DFT results

| Crystal | Space group | Case | Theory | r_min(In–S), charge state q = +1 [Å] | off-center distance of the In dopant, charge state +1 [Å] |
|---|---|---|---|---|---|
| zinc blende ZnS | F-43m | indium atom occupying a zinc lattice site | r2SCAN | 2.45 | 0.02 |